Calculated properties

a parallel bilayer of GaSe-type AlSe on GaSe sliding from AbbA BccB to AbbA CaaC stacking, sites lettered from the bottom, anions in capitals, strained to a common lattice
functional: optB86b-vdW
remark: not checked against measurements; sensitive to the choice of valence shells
interlayer binding energy (in AbbA CaaC stacking): 18.75 meV/Å²
sliding barrier (out of AbbA CaaC stacking): 14.16 meV per unit cell
sliding barrier per area (out of AbbA CaaC stacking): 1.156 meV/Å²
sliding barrier (out of AbbA BccB stacking): 13.67 meV per unit cell
peak interlayer shear stress (out of AbbA CaaC stacking): 267 MPa

SiClCH₂CHCH₂ adsorbate on the Co/Si-terminated CoSi₂(110) facet
functional: optB88-vdW//rev-vdW-DF2
remark: the same calculation in rev-vdW-DF2 missed its lab check; the surface itself rearranges
formation energy ΔE_f with respect to gaseous CH₄, SiH₄, HCl and H₂: 0.30 eV

ordered Hf₀.₅Zr₀.₅O₂ (No. 7), Ga-vacancy pair (GaHf–VO), polar orthorhombic phase, Hf and Zr in alternate (001) planes, charge +2, spin 1/2, on the O site with 2 Hf and 1 Zr at a mean 2.11 Å, about C1 symmetry, nucleus: Zr with 7 O at 2.02 to 2.32 Å, 2.32 Å from the atom with the most spin
functional: r²SCAN on HSE06 geometries
remark: the isotropic part lacks core polarization; in a test radical the isotropic part was over 25% off the all-electron value
anisotropic component (A∥ − A_iso)/2 of the ⁹¹Zr hyperfine tensor: 0.50 MHz

an O vacancy near the interface of SiO2 on the polar faces of 4H-SiC (model 3), 0.6 Å into the amorphous SiO2 from interface 2, the C face, (000-1), of 4H-SiC against SiO2, at a site bonded to 1 C + 1 Si, Fermi level at the VBM of 4H-SiC, against O2 molecules
functional: HISS
remark: one site in one model; not converged with the cell's size; not checked against measurements
formation energy, charge state +2: 4.05 eV
formation energy, charge state 0: 2.30 eV

In-Ga-Zn oxide (amorphous, 1:2:1 metal atomic ratio), O atom (neighbours Ga at 1.88 Å (which has 4 O), Ga at 1.99 Å (4 O), Zn at 2.11 Å (4 O), Ga at 2.12 Å (4 O); 3.59 Å from the defect) at interstitial H (charge -1; as H on metal; nearest metals Ga at 1.6 Å, In at 2.1 Å, Zn at 2.9 Å, Zn at 3.4 Å and Zn at 3.4 Å)
functional: r²SCAN
remark: not checked against measurements; a learned potential made the glass; usually not the lowest form at this charge; includes a lasting rearrangement of the glass; without the cell's charged background, about 0.2 eV higher per unit of positive charge; with the core hole its sign may differ
initial-state O 1s core-level shift (CLS) from the mean O binding energy in the defect-free film: 0.71 eV
initial-state O 1s core-level binding energy shift relative to the same atom in the defect-free structure: 0.45 eV

polar o-Hf₀.₅Zr₀.₅O₂ co-doped on the cation sublattice with Al (3.12%) and P (3.12%), stress-free, one quasi-random Hf15Zr15AlPO64 cell, lowest unconstrained path found for polarization reversal in 32 formula units
functional: r²SCAN
remark: not checked against measurements; the saddle is unconfirmed
ferroelectric switching energy barrier: 9.0 meV per formula unit

*CH₃CH₂OH → *CH₃CH₂O + *H on CH₂CHCH₂*-precovered Ru(0001), 2.9 CH₂CHCH₂* nm⁻², 1.02 nm² cell
functional: harmonic transition-state theory on RPBE//rev-vdW-DF2
remark: any barrier to entering the layer is left out
log10 of the unblocked reaction probability per gas-surface encounter at 300 °C (no blocking by the layer): -11.3

clean Mo(110), band of the symmetric Mo-F stretch of F bonded to three Mo (3 modes per cell) at the reacting site after the step WF4* → WF3* + F* (earlier: WF6 dissociates at its bond to F, then the fragment gives F to the face), 1.1 nm² cell
functional: r²SCAN+rVV10
remark: the product may have lower forms
mean bond distance of the stretching bonds: 2.176 Å
Cartesian interatomic force constant along the bond: 6.0 eV/Å²